Calculated properties

We ran r2SCAN+rVV10 on W2SeS3 in Cm (remark: doubtful: it includes the strain energy of another functional's geometry) and found that its enthalpy of mixing ΔH_mix from the R3m end members WS2 and WSe2 is 2.330 meV/atom.
When the B_Si defect in β-Si3N4 in P6_3/m (1 of 12 replaced) is calculated with PBE (remark: doubtful: it includes the strain energy of another functional's geometry), the substitution energy is 2.53 eV.
We ran PBEsol on Cd substituting for Al (site 3 of 3) in LuAl3N4 in P3m1 (8.33% Cd) and found that its computed energy separation between the highest filled and lowest empty states is 0.000 eV.
We ran LDA on the (010) surface of Cd3SSeTe in Cm (8.8 Å film) (remark: doubtful: it includes the strain energy of another functional's geometry) and found that its surface energy σ is 0.39 J/m^2.
When AlInGa2Sb2As2 in Pm is calculated with revPBE+D3(BJ), the cell volume per atom is 26.8 Å³/atom.
When the TiGeSi (0 1 0) surface in C2/c (16.7 Å slab) is calculated with PBE, the density of electronic states g(E) within roughly 0.2 eV on either side of the Fermi level is 0.483 states/eV per atom.
We ran MACE-MPA-0 (machine-learned potential) on the CuZn (10-10) surface in R-3m (6.0 Å slab) and found that its surface energy σ is 0.97 J/m^2.
We ran PBEsol on the H_i^× defect in VGe3 in Pm-3n (calculated in a cell of 32 atoms) and found that its density of electronic states g(E) within roughly 0.4 eV on either side of the Fermi level is 0.650 states/eV per atom, its spin polarization near the Fermi level is -19.43 % and its total spin magnetic moment of the cell is 11.1 Bohr magnetons.